## Nb3Au2 (I4/mmm), (001) surface, 22.7 Å film
LDA results
work function: 5.11 eV